DFT results

Within HSE06, H interstitial near the o-Hf0.5Zr0.5O2(100)/a-SiO2 interface (4.1 Å into the orthorhombic Hf0.5Zr0.5O2 from interface 1, bonded to 1 O at charge +1, bonded to 1 Hf + 1 Zr at charge -1) (remark: one site in one model; shallow levels aren't counted) is found to have a thermodynamically stable charge state at E_F = E_VBM of orthorhombic Hf0.5Zr0.5O2 of 1 e and a stable charge state (E_F at CBM of orthorhombic Hf0.5Zr0.5O2) of -1 e.